Relaxed structures from a DFT study of the gas-phase ligand exchange CuI + TiCl4 → CuCl + TiCl3I

They can include metastable forms and fragments. Learned potentials proposed many of the starting structures.

The reactants' complex (4 Cl, 1 Cu, 1 I and 1 Ti atoms, singlet), relaxed in ωB97X-D3(BJ):
7
pbc="F F F"
Cu -0.133 1.025 1.571
I -2.211 2.159 1.491
Ti 0.392 -0.591 -0.61
Cl 1.652 -0.21 1.228
Cl 1.622 -1.969 -1.714
Cl 0.13 1.162 -1.806
Cl -1.451 -1.577 -0.161

An intermediate (4 Cl, 1 Cu, 1 I and 1 Ti atoms, singlet), relaxed in ωB97X-D3(BJ):
7
pbc="F F F"
Cu 1.499 -0.501 1.791
I 0.573 1.72 1.611
Ti -0.329 0.107 -0.393
Cl -1.449 1.868 -1.076
Cl 0.961 -1.997 0.359
Cl 0.839 -0.08 -2.214
Cl -2.095 -1.116 -0.078
